DFT results

In4Cu4AgPd3 (space group P3m1, #156)
functional: r2SCAN meta-GGA
cell volume per atom: 16.0 A^3/atom

calcium zirconium oxide (space group R3c, #161), (11-20) surface, 8.4 Å thick film
functional: r2SCAN meta-GGA
specific surface energy: 1.39 J/m^2

Sn3MgO4 (space group I4mm, #107)
functional: HSEsol
calculated band gap Eg: 1.61 eV

Zn2PdTi (space group F-43m, #216)
functional: r2SCAN meta-GGA
formation enthalpy: -0.42 eV per atom

vanadium(IV) oxide (space group P-1, #2), (010) surface, 15.0 Å thick film
functional: r2SCAN meta-GGA
mean nearest-neighbour distance: 1.743 angstrom
separation of the film's two opposite outermost atomic planes: 14.07 angstrom
smallest interatomic separation: 1.660 angstrom

GaAlAgPd6 (space group Fmm2, #42)
functional: SCAN+rVV10
cell volume per atom: 14.6 A^3/atom

CuMn2As2O8 (space group P-1, #2)
functional: PET-OMat-S (machine-learned potential)
bulk modulus B0: 57 GPa

NiTeO4 (space group Imma), neutral Ni vacancy, 24-atom cell
functional: r2SCAN meta-GGA
remark: not the ground state
M_tot per cell: 4 μ_B
largest single-site spin moment (m_max): 1.665 μ_B

Ga3AlN2P2 (space group Amm2), neutral P-on-Al antisite, 32-atom cell, from the pure elements
functional: GGA-PBEsol
formation energy: 2.41 eV

Ti2Ir2Sn (space group P4/mbm), neutral Sn vacancy, 30-atom cell
functional: PBEsol+DMFT
largest persistent d-electron local moment in the paramagnet: 0.099 μ_B
max. d-shell μ_inst: 1.569 μ_B

Au3NbTe4 (space group P-43m), Mg substituting for Au, 1 in 12
functional: HSE06 hybrid DFT
remark: doubtful: it includes the strain energy of another functional's geometry
substitutional energy: -0.04 eV

potassium fluorohafnate (space group P-62m, #189)
functional: TASK
remark: doubtful
conduction-band effective mass: 2.88 m₀

Ni2Sc2Si (space group C2/c, #15), (010) surface, 5.0 Å thick film
functional: GGA-PBEsol
work function: 3.69 eV

AlZn7Sr2 (space group C222, #21), Na_Sr, site fraction 1/6
functional: r2SCAN meta-GGA
DOS within ~0.4 eV of EF: 0.426 states/eV per atom

Co7Ti6 (space group R-3m, #166)
functional: r2SCAN meta-GGA
remark: doubtful
DOS within ~0.4 eV of EF: 1.054 states/eV per atom
spin polarization ratio near the Fermi energy: -19.66 %
largest single-site spin moment (m_max): 1.591 μ_B

AlLiK2H6 (space group Fm-3m, #225)
functional: DFT-LDA
calculated largest spacing between adjacent energy levels near the Fermi level: 2.147 eV
calculated HOMO-LUMO gap: 2.147 eV